DFT results

formula	symmetry	method	transverse speed of sound in a polycrystal [km/s]	elastic Debye temperature [K]
CaPbGa2O5	Cm	MACE-MPA-0+D3(BJ) (machine-learned potential)	2.641	373.4